DFT results

*CH3CCH → *CH3CC + *H on theta-CuAl2(001) (Al-terminated) was studied in optB88-vdW//rev-vdW-DF2 (remark: the same calculation in rev-vdW-DF2 missed its lab check), where its activation energy from the adsorbed reactant equals 1.54 eV and its apparent activation barrier, referenced to the gas-phase reactant equals -0.71 eV.
the reaction cyclo[C(CCH)CHCHCHCHCH]* → cyclo[C(CCH)CCHCHCHCH]* + H* on Mo(110) precovered with 10.7 O per nm² (surface cell area 1.12 nm²) was studied in rev-vdW-DF2 (remark: this method missed its lab check on clean surfaces' barriers; the layer rearranges into a higher form than its reference, and a lower one may exist; the layer has a lower arrangement that the search missed), where its activation energy from the adsorbed reactant equals 1.37 eV.
Within rev-vdW-DF2, the reaction CpH* → (Cp)* + H* on Si-terminated TiSi(210) (axes b < c < a) (remark: this method missed its lab check; the saddle is mainly another motion than the bond's breaking) is found to have an activation energy from the adsorbed reactant of 0.32 eV and an apparent activation barrier, referenced to the gas-phase reactant of -0.65 eV.
the reaction MoNF4* → MoF4* + N* on Mo/N-terminated β-Mo2N(001) was studied in RPBE//rev-vdW-DF2, where its activation energy from the adsorbed reactant equals 1.80 eV.